Simulation summary

We ran HSE on an ultrathin sheet of arsenic (in-plane uniaxial ε = +1%, ⊥ shortest lattice translation) and found that its electron affinity is 3.58 eV.

When a sheet of SnO is calculated with GGA-PBE, the electron affinity is 2.29 eV.

We ran DFT-LDA on an ultrathin sheet of Ge2PBr (biaxial in-plane strain ε = -1.2%) and found that its electron affinity is 4.69 eV.

When an ultrathin sheet of GeSSe is calculated with r²SCAN (remark: doubtful), the electron affinity is 5.79 eV.

We ran HSE on a sheet of Sn2GeS6 (on the lattice of Sn2GeSe6) and found that its electron affinity is 5.37 eV.

When an ultrathin sheet of BiSbSe2Te is calculated with GGA-PBEsol, the electron affinity is 4.76 eV.

When a sheet of Sb4SSe3Te2 is calculated with PBE0@PBE, the electron affinity is 4.29 eV.

We ran rSCAN on an ultrathin sheet of cadmium diiodide and found that its electron affinity is 3.71 eV.